DFT results

LDA run on K₂AuCuTe₂ (space group C2/m, #12) finished: volume = 32.3 Å³ per atom
HSE06 run on Mg₃SSeTe (space group Cm, #8) finished: volume = 27.2 Å³ per atom
optB88-vdW run on SnSi₁₁ (space group P3m1, #156) (remark: doubtful: it includes the strain energy of another functional's geometry) finished: formation energy = 0.08 eV per atom
PET-OMAD-S (machine-learned potential) run on LaAuO₂ (space group R-3m, #166), at a pressure of 12 GPa (remark: doubtful: it relaxed to a cell whose proportions differ from the given one's by over 8%) finished: volume = 17.0 Å³ per atom
HSE06 run on ordered Mg₀.₂₅Cd₀.₇₅S₀.₅Se₀.₅ (space group R3m, #160), at a pressure of 4.5 GPa finished: calculated smallest direct gap = 1.950 eV
WC run on InNi₂Si₂ (space group I4/mmm, #139) finished: calculated band gap = 0.00 eV
GGA-PBEsol run on half-Heusler TaIrSn finished: hole mass (harmonic mean over directions) = 0.696 m_e, shear modulus (Hill average) = 80.33 GPa, Young's modulus (Hill average) = 212.5 GPa, elastic constant C11 = 295.3 GPa, elastic constant C12 = 151.9 GPa
GGA-PBEsol run on CsHgInI₆ (space group P312, #149) finished: volume = 47.6 Å³ per atom
GGA-PBEsol run on Ag₃Al₅ (space group P4mm, #99) finished: density of states within about 0.2 eV of the Fermi level = 0.283 states/eV per atom
HSE06 run on KAgSe (space group P4/nmm, #129) finished: calculated smallest direct gap = 1.368 eV
r²SCAN run on InMnVH₆ (space group P312, #149) (remark: doubtful: the cell isn't fully relaxed) finished: lowest optical phonon at the zone centre (negative if imaginary) = 42.91 cm⁻¹
r²SCAN run on ordered Cd₀.₆Zn₀.₄Se₀.₄Te₀.₆ (space group R3m, #160) finished: volume = 29.9 Å³ per atom
r²SCAN run on magnesium indium selenide (MgIn₂Se₄) (space group I-42m, #121) finished: formation energy = -0.92 eV per atom
SevenNet-0 (machine-learned potential) run on SbSeO (space group I4/mmm, #139), constrained to the SbSO lattice finished: lowest optical phonon at the zone centre (negative if imaginary) = 40.98 cm⁻¹
GGA-PBEsol run on Co₂SnPb₃ (space group Fmm2, #42) finished: volume = 19.6 Å³ per atom
HSE06 run on AlNiP (space group I4/mmm, #139) (remark: doubtful: it includes the strain energy of another functional's geometry) finished: formation energy = -0.45 eV per atom
HSE06 run on TiCu₃S₄ (space group P-43m, #215) (remark: doubtful: the average over energy may be far from the value at the Fermi level itself, and can even change the other way) finished: density of states within about 0.2 eV of the Fermi level = 0.641 states/eV per atom
GGA-PBEsol run on PbMg₄Te₂SSe₂ (space group Cm, #8) finished: mean electronic relative permittivity = 9.561, long-wavelength refractive index (mean over directions) = 3.092
HISS run on ZrTaRu₂ (space group P4/mmm, #123) finished: lowest optical phonon at the zone centre (negative if imaginary) = 112.2 cm⁻¹
HSE06 run on LiSeSbS (space group Pm, #6), [001], [010] shear strain component = +1.5% (remark: doubtful: the k-points may have missed a band edge, or a crossing of bands) finished: calculated band gap = 0.21 eV
MACE-MPA-0 (machine-learned potential) run on ordered CsZnAs₀.₅P₀.₅ (space group C2/m, #12) finished: transverse speed of sound in a polycrystal = 2.161 km/s, elastic Debye temperature = 227.1 K
GGA-PBEsol run on BaCaBeSb₂ (space group Cmc2₁, #36), biaxial ε∥ = -0.8%, (100) plane finished: lowest optical phonon at the zone centre (negative if imaginary) = 53.93 cm⁻¹
PET-OMAD-S+D3(BJ) (machine-learned potential) run on CaMgBiCl (space group R-3m) (remark: without LO-TO splitting) finished: highest zone-center phonon = 258 cm⁻¹
HSE06 run on TaIr₂Ni (space group P4/mmm, #123) finished: elastic constant C13 = 242.9 GPa, elastic constant C33 = 482.9 GPa, elastic constant C44 = 182.6 GPa, Poisson's ratio (Hill average) = 0.290, longitudinal speed of sound in a polycrystal = 5.286 km/s, transverse speed of sound in a polycrystal = 2.873 km/s
GGA-PBEsol run on ordered K₀.₅Na₀.₅ZnSb (space group P-3m1, #164) finished: elastic constant C13 = 9.68 GPa, elastic constant C33 = 20.45 GPa, elastic constant C44 = 12.40 GPa, Poisson's ratio (Hill average) = 0.209, longitudinal speed of sound in a polycrystal = 3.489 km/s, transverse speed of sound in a polycrystal = 2.115 km/s
GGA-PBEsol run on LaRuNiP2 (space group I-4m2) finished: density = 7.264 g/cm³, mean distance to the nearest neighbour = 2.452 Å, lattice constant a = 3.782 Å, lattice constant c = 11.53 Å, mean distance from the Ru site to its 4 nearest neighbours = 2.287 Å
r2SCAN+SOC run on Ta2RuV2N5 (space group P3m1) finished: volume = 9.8 Å³ per atom
HSE06+D3 run on silver dicyanamide (AgC₂N₃) (space group Cmcm, #63) (remark: without LO-TO splitting) finished: highest zone-center phonon = 2486 cm⁻¹
r²SCAN run on Nb₃IrPd₂ (space group P4/mmm, #123) finished: density of states within about 0.2 eV of the Fermi level = 0.738 states/eV per atom
GGA-PBEsol run on ordered NiGeS₀.₅Te₁.₅ (space group R3m, #160), constrained to the Pb₂Ge₂STe₃ lattice finished: lowest optical phonon at the zone centre (negative if imaginary) = -44.51 cm⁻¹
PET-OMat-S (machine-learned potential) run on La₂ZnCu₃ (space group Pmm2, #25) finished: lowest optical phonon at the zone centre (negative if imaginary) = 61.73 cm⁻¹
optB86b-vdW run on ordered In₀.₈Ga₀.₂P (space group I-4, #82) (remark: doubtful: it includes the strain energy of another functional's geometry) finished: formation energy = -0.23 eV per atom